Calculated properties

| Compound | Space group | Case | Method | Remark | Result |
|---|---|---|---|---|---|
| Pt3Si | Pnma | (100) surface, 13.8 Å film | GGA-PBEsol | - | work function 5.0 eV |
| Pt2S3Se | - | sheet | r²SCAN | doubtful | ionization potential 6.6 eV |
| BiO6Pb2Ru | - | (001) film, film thickness ~8 Å, plane indexed on the ordered lattice, Ba replacing the outermost Pb atoms | DFT-LDA | - | work function 2.7 eV |
| CrPPt5 | P4/mmm | point defect Sb_Cr, on 1 of 4 sublattice sites | r²SCAN | - | lattice constant a 3.924 Å; lattice constant c 6.970 Å; mean distance from the doped site to its 12 nearest neighbours 2.847 Å; change in volume per atom 1.692 % |
| CuMnSrTe3 | P21/m | (010) surface, film thickness 8.3 Å | GGA-PBEsol | - | work function 4.1 eV |
| Hf2NbSi8Ti | Pm | point defect Zr_Hf (site 1 of 2), on 1 of 4 sublattice sites | r²SCAN | - | substitution energy -0.3 eV |
| Nb4O5 | P42/nmc | Fe substituting for Nb, 1 in 16 | r2SCAN+rVV10 | doubtful: the cells may be in different spin or electronic states, so their differences needn't come from the stated change | substitution energy 2.5 eV |
| VW2CN2 | P-6m2 | (11-20) surface, 8.5 Å film | GGA-PBEsol | - | surface energy 3.4 J/m² |
| AgCu3In | P-1 | (001) surface, film thickness 12.1 Å | GGA-PBEsol | - | work function 4.3 eV |
| CuLaO3 | P21/c | neutral point defect V_Cu, 40-atom host supercell | r²SCAN | - | calculated widest gap near the Fermi level 0.406 eV; calculated gap between filled and empty levels 0.406 eV |
| Cs2KLi3O12Se3 | Imm2 | - | r2SCAN+D3(BJ)-ATM | doubtful: the cell and its end members may not have kept one structure | energy of mixing from CsLiSeO4 and KLiSeO4 in the F-43m structure 0.113 meV/atom |
| AlPd4 | P213 | (001) surface, film thickness 9.9 Å | MS-B86bl | - | density of states within about 0.2 eV of the Fermi level 0.579 states/eV per atom |
| Al2InN5Sc2 | Imm2 | - | AM05 | doubtful: it includes the strain energy of another functional's geometry | formation energy -1.3 eV per atom |
| N3WY | C2/c | - | HSE | - | volume 15 Å³ per atom |
| Ga2MoTi3 | P4/mmm | (110) surface, film thickness 11.3 Å | r²SCAN | - | surface energy 2.0 J/m² |
| LiNaSe2Zn | C2/m | (010) surface, film thickness 6.1 Å | HSE12+SOC | - | calculated smallest direct gap 2.329 eV |